Computed values

Formula, Space group, Functional, Formation enthalpy [eV/atom]
La2Au, "Immm, no. 71", BEEF-vdW, -0.35
Mo3Ge2Si4, "C222, no. 21", HSE, -0.37
La2ScInN4, "P4/mmm, no. 123", PET-MAD-S 1.6 (machine-learned potential), -1.12
La3Y3Au4Zn2, "I4/mmm, no. 139", HSE, -0.67